{"compound": "the gas-phase dissociative ionization e⁻ + ZrF4(py) → ZrF4⁺ + pyridine + 2 e⁻", "system": "py: pyridine", "method": "PBE0-D3(BJ)//ωB97X-D3(BJ)", "remark": "not checked against measurements", "thermochemical onset at 0 K [eV]": 14.66}
{"compound": "gas-phase dissociative ionization e⁻ + GeMe(NMe2) → GeMe + NMe2⁺ + 2 e⁻", "method": "CCSD(T)//ωB97X-D3(BJ)", "remark": "not checked against measurements; a ground state's spin is unsure; the ion is taken intact, though it has a lower isomer", "thermochemical onset at 0 K [eV]": 12.34}
{"compound": "CFBr2⁺ formation from gas-phase CFClBr2 (e⁻ + CFClBr2 → CFBr2⁺ + Cl + 2e⁻)", "method": "r2SCAN-D4//ωB97X-D3(BJ)", "thermochemical onset at 0 K [eV]": 11.05}
{"compound": "gas-phase dissociative electron attachment e⁻ + NMe2 → NMe + CH3⁻", "system": "parent molecule: dimethylaminyl radical", "method": "r2SCAN-D4//ωB97X-D3(BJ)", "remark": "not checked against measurements", "thermochemical onset at 0 K [eV]": 3.00}